Simulation summary

Compound & Space group & System & Functional & Ionization potential [eV] & expt. \\
\hline
ZnSe(331) surface & Fm3̄m & - & r2SCAN meta-GGA & 5.30 & ZnSe (F-43m): ionisation energy = 6.7 eV (approximate value) \\
SiO2 & Pm-3m & (111) surface & r2SCAN meta-GGA & 8.50 & SiO2 (amorphous): ionisation energy = 9.4 eV \\
γ-Ca₂SiO₄(010) surface & Pnma & - & r2SCAN meta-GGA & 4.55 & - \\
Sc₂W₃O₁₂(100) surface & Pbcn & - & r2SCAN meta-GGA & 8.49 & - \\
MgGa₂SnAs₄(102) surface & I4̄2m & - & r²SCAN+rVV10 & 5.19 & - \\
chalcopyrite AgGaS₂(110) surface & I4̄2d & - & r²SCAN+rVV10 & 6.27 & - \\
Ba₁₆ZrSn₇O₃₂(201̄) surface & C2/m & - & r2SCAN meta-GGA & 3.82 & - \\
CaSi₂B₂O₈(11̄0) surface & P1̄ & - & r²SCAN+rVV10 & 6.27 & - \\